Simulation summary

Cd3In (space group Pm-3m, cubic), monocrystalline with (110) top facet, current flow in the plane of that facet and normal to [001], zero surface specularity
functional: PBEsol + a Boltzmann size-effect model
remark: not checked against measurements; its bulk resistivity comes from a calculation that missed its lab check; the lattice has imaginary phonons at 295 K in one or more functionals
resistivity of a 5 nm wide square wire at 295 K: 23.8 micro-ohm cm
resistivity of a 10 nm wide square wire at 295 K: 15.7 micro-ohm cm
resistivity of a 20 nm wide square wire at 295 K: 11.6 micro-ohm cm

ZrP (zirconium monophosphide) (space group Fm-3m, cubic), grain-boundary-free, perfectly rough surfaces (p = 0), orientationally averaged
functional: RPBE + a Boltzmann size-effect model
remark: not checked against measurements; its bulk resistivity comes from a calculation that missed its lab check
resistivity of a 5 nm wide square wire at 295 K: 48.3 micro-ohm cm
resistivity of a 10 nm wide square wire at 295 K: 38.3 micro-ohm cm
resistivity of a 20 nm wide square wire at 295 K: 33.6 micro-ohm cm
resistivity of a 50 nm wide square wire at 295 K: 31.0 micro-ohm cm

B33 ZrAl, grain-boundary-free, perfectly rough surfaces (p = 0), orientationally averaged
functional: r²SCAN + a Boltzmann size-effect model
remark: not checked against measurements; its bulk resistivity comes from a calculation that missed its lab check
resistivity of a 5 nm wide square wire at 295 K: 72.3 micro-ohm cm
resistivity of a 10 nm wide square wire at 295 K: 53.7 micro-ohm cm
resistivity of a 20 nm wide square wire at 295 K: 44.6 micro-ohm cm
resistivity of a 50 nm wide square wire at 295 K: 39.5 micro-ohm cm

Ti2AlC MAX phase (space group P63/mmc, hexagonal), grain-boundary-free, perfectly rough surfaces (p = 0), orientationally averaged
functional: PBEsol + a Boltzmann size-effect model
remark: not checked against measurements; its bulk resistivity comes from a calculation that missed its lab check
resistivity of a 5 nm wide square wire at 295 K: 75.0 micro-ohm cm
resistivity of a 10 nm wide square wire at 295 K: 45.4 micro-ohm cm
resistivity of a 20 nm wide square wire at 295 K: 30.4 micro-ohm cm
resistivity of a 50 nm wide square wire at 295 K: 21.6 micro-ohm cm